| Compound | Space group | Theory | Result |
|---|---|---|---|
| CsCuCrTeSe2 | P21/m | r2SCAN+rVV10 | electrons per atom (filled shells, Cs 5p) 6.0; band centre from the Fermi level (filled shells, Cs 5p) -8.92 eV; electrons per atom (filled shells, Cu 3d) 9.7; band centre from the Fermi level (filled shells, Cu 3d) -2.63 eV; electrons per atom (filled shells, Cr 3d) 4.8; band centre from the Fermi level (filled shells, Cr 3d) -2.08 eV |
| C3H11N11O3 | P-1 | r2SCAN+rVV10 | distance to the next valence band 0.03 eV |
| CsICl4 | C2/c | r2SCAN+rVV10 | electron density of states mass 7.8 m_e; effective density of conduction states at 300 K 5.5e+20 per cm³; distance to the next conduction band 0.00 eV; hole mass 4.2 m_e; hole density of states mass 10 m_e; effective density of valence states at 300 K 8e+20 per cm³ |
| BiMoO4Br | C2/m | DFT-r2SCAN | hole mass (along c) 0.60 m_e |
| BaCuSn2Se4 | Cmcm | r2SCAN+rVV10 | energy of formation -0.88 eV/atom |
| Sc4SbS3 | P63/mmc | DFT-r2SCAN | resistivity times mean free path along worst axis 62.3 ×10⁻¹⁶ Ω m² |
| Ca3Pu2TaN6 | C2/m | DFT-r2SCAN | electrons per atom (filled shells, N 2p) 4.2; band centre from the Fermi level (filled shells, N 2p) -3.47 eV |
| Li2RhSi2 | R-3m | DFT-r2SCAN | states at the Fermi level per eV per atom of its element (Rh 4d) 0.24; states at the Fermi level per eV per atom of its element (Si 3p) 0.34 |